Task: estimate the r2SCAN result for a substrate-free layer, 3.11 nm thick, parallel to the (111) plane of cubic Ir in Fm-3m (14 monolayers).
Answer: geometry-optimised interlayer separation (layers 1 and 2 from the top) 2.174 angstrom, geometry-optimised interlayer separation (layers 2 and 3 from the top) 2.210 angstrom and geometry-optimised interlayer separation (layers 3 and 4 from the top) 2.234 angstrom

Q: What does transition-state theory on rev-vdW-DF2//r2SCAN+rVV10 give for hexamethyldisilazane adsorbed on bare Cu(111) (0.88 nm² cell) (remark: this method missed its lab check on desorption; crowded by its periodic images)?
A: The Arrhenius activation energy of molecular desorption at 250 °C is 0.59 eV, the common logarithm of k_des in s⁻¹ for the molecularly adsorbed species leaving intact at 150 °C is 9.2, the common logarithm of k_des in s⁻¹ for the molecularly adsorbed species leaving intact at 250 °C is 10.6, the common logarithm of k_des in s⁻¹ for the molecularly adsorbed species leaving intact at 350 °C is 11.5 and the common logarithm of k_des in s⁻¹ for the molecularly adsorbed species leaving intact at 450 °C is 12.1.